At the PBE level, YSc2AlN4 in P2/m shows an average distance from Sc to its 6 nearest neighbors of 2.270 Å.